DFT results

When a neutral vacancy on the zirconium sublattice (3-fold site) in ZrMoN2 (space group P-6) (36-atom supercell, referenced to the pure elements) is calculated with r²SCAN (remark: doubtful: it includes the strain energy of another functional's geometry), the energy of formation is 4.70 eV. We ran r²SCAN+rVV10 on a neutral F vacancy (1-fold site) in PbF4 (space group I4/mmm) (25-atom cell, Pb-rich) (remark: doubtful: it includes the strain energy of another functional's geometry) and found that its energy of formation is -0.53 eV. We ran LDA on a neutral vacancy on the nitrogen sublattice in TiZrCN (space group P4/mmm) (32-atom supercell, referenced to the pure elements) (remark: doubtful: it includes the strain energy of another functional's geometry) and found that its energy of formation is 3.05 eV. We ran r²SCAN+D4 on the neutral silver self-interstitial in Ag9InGaBi (space group P3) (36-atom supercell, referenced to the pure elements) (remark: doubtful: it includes the strain energy of another functional's geometry) and found that its energy of formation is 0.18 eV. When a neutral Ga vacancy in GaAl (space group C2/m) (36-atom cell, Al-rich) is calculated with PET-MAD-S 1.6 (machine-learned potential), the energy of formation is 0.29 eV. We ran LDA on a neutral Ni-on-Se antisite in hexagonal NiSe (space group P63/mmc) (32-atom cell, Ni-rich) (remark: doubtful: it includes the strain energy of another functional's geometry) and found that its energy of formation is 1.29 eV. We ran MACE-MPA-0 (machine-learned potential) on a neutral vacancy on the carbon sublattice in Nb2CO (space group R-3m) (28-atom supercell, referenced to the pure elements) and found that its energy of formation is 1.07 eV. When a neutral vacancy on the gallium sublattice (site 2 of 2) in Sc3Ga2AlN6 (space group Cm) (36-atom supercell, referenced to the pure elements) is calculated with r²SCAN+rVV10 (remark: doubtful: it includes the strain energy of another functional's geometry), the energy of formation is 6.82 eV. We ran PW91 on a neutral vacancy on the silicon sublattice in CaF2-type cobalt disilicide (24-atom supercell, Co-rich conditions) (remark: doubtful: it includes the strain energy of another functional's geometry) and found that its energy of formation is 1.63 eV. We ran optB88-vdW on a neutral vacancy on the selenium sublattice in lead selenide (space group I4/mmm) (Se-rich chemical potentials, 32 atoms per supercell, biaxial ε∥ = +1% in (001)) (remark: doubtful: it includes the strain energy of another functional's geometry) and found that its energy of formation is 2.36 eV. We ran GGA-PBE on neutral hydrogen at an interstitial site in orthorhombic platinum silicide (space group Pnma) (32-atom supercell, Si-rich conditions) and found that its energy of formation is 1.60 eV. We ran PBEsol+D3(BJ) on the neutral oxygen self-interstitial in alpha-Bi2SeO5 (space group Aem2) (32-atom supercell, referenced to the pure elements) (remark: doubtful: it includes the strain energy of another functional's geometry) and found that its energy of formation is 0.21 eV. When a neutral vacancy on the niobium sublattice in Li2TaNbO6 (space group R3) (40-atom supercell, referenced to the pure elements) is calculated with GGA-PBEsol, the energy of formation is 17.89 eV. When neutral helium at an interstitial site in Ge5C (space group P3m1) (24-atom supercell, C-rich conditions) is calculated with PET-OMAD-S (machine-learned potential), the energy of formation is 0.86 eV. When a neutral vacancy on the antimony sublattice in BiSbSe3 (space group R3m) (35-atom supercell, referenced to the pure elements) is calculated with SevenNet-0+D3(BJ) (machine-learned potential), the energy of formation is 1.28 eV. We ran GGA-PBEsol on a neutral vacancy on the silicon sublattice in zirconium silicon sulfide (space group Cmme) (in-plane strain: +1.6% biaxial, plane: (110), cell size: 24 atoms, μi = μi(pure element)) and found that its energy of formation is 2.27 eV. When a neutral vacancy on the platinum sublattice in B19 TiPt (32-atom supercell, Ti-rich conditions) is calculated with GGA-PBEsol, the energy of formation is 1.45 eV. When a neutral vacancy on the oxygen sublattice (site 3 of 3) in indium oxide (space group R3m) (35-atom supercell, O-rich conditions) is calculated with SCAN (remark: doubtful: it includes the strain energy of another functional's geometry), the energy of formation is 3.97 eV. We ran GGA-PBEsol on a neutral hafnium-on-tantalum antisite (site 2 of 2) in HfTa2NbC4 (space group P2/m) (32-atom supercell, referenced to the pure elements) and found that its energy of formation is -0.62 eV. We ran AM05 on a neutral O vacancy (next to 2 Nb) in Ba2AlNbO6 (space group P4/mmm) (30-atom cell, from the pure elements) (remark: doubtful: it includes the strain energy of another functional's geometry) and found that its energy of formation is 5.78 eV. We ran r²SCAN on a neutral F vacancy (3-fold site) in CaF2 (space group Pnma) (24-atom cell, Ca-rich) and found that its energy of formation is 0.69 eV. When a neutral yttrium-on-mercury antisite in Y3Hf3CoHg2 (space group Amm2) (27-atom supercell, referenced to the pure elements) is calculated with GGA-PBEsol, the energy of formation is 1.35 eV. When a neutral vacancy on the selenium sublattice (site 1 of 4) in NbW3Se8 (space group Pmm2) (24-atom supercell, referenced to the pure elements) is calculated with r²SCAN+D3(BJ), the energy of formation is 3.55 eV. When a neutral vacancy on the phosphorus sublattice (site 3 of 3) in TaNb3AsP3 (space group Cm) (24-atom supercell, referenced to the pure elements) is calculated with PET-OMat-S (machine-learned potential), the energy of formation is 4.05 eV. When a neutral O vacancy (next to 1 As and 1 Si) in As2Si3O9 (space group P63/m) (28-atom cell, from the pure elements) is calculated with LDA (remark: doubtful: it includes the strain energy of another functional's geometry), the energy of formation is 4.42 eV. We ran GGA-PBE on a neutral vacancy on the silicon sublattice (next to 2 Ge and 2 Si) in ordered Ge0.25Si0.75 (space group P2/m) (32-atom supercell, Si-rich conditions) (remark: doubtful: it includes the strain energy of another functional's geometry) and found that its energy of formation is 2.43 eV. We ran GGA-PBE on a neutral vacancy on the oxygen sublattice (6-fold site) in A-lanthanum oxide (30-atom supercell, O-rich conditions) and found that its energy of formation is 6.09 eV. We ran GGA-PBE on a neutral vacancy on the strontium sublattice in scheelite strontium tungstate (24-atom supercell, referenced to the pure elements) and found that its energy of formation is 10.89 eV. When a neutral platinum-on-selenium antisite (next to 3 Hf) in HfPtSe4 (space group P-3m1) (24-atom supercell, referenced to the pure elements) is calculated with rev-vdW-DF2, the energy of formation is 1.48 eV. When a neutral tin-on-selenium antisite (next to 3 Sn) in SnZrS2Se2 (space group P3m1) (24-atom supercell, referenced to the pure elements) is calculated with rVV10, the energy of formation is 1.18 eV. We ran LDA on the neutral zinc self-interstitial in 6H-zinc sulfide (36-atom supercell, S-rich conditions) and found that its energy of formation is 4.94 eV. When a neutral O vacancy (site 2 of 2) in HfZrTi2O8 (space group I-4m2) (36-atom cell, from the pure elements) is calculated with GGA-PBEsol (remark: doubtful: it includes the strain energy of another functional's geometry), the energy of formation is 6.04 eV.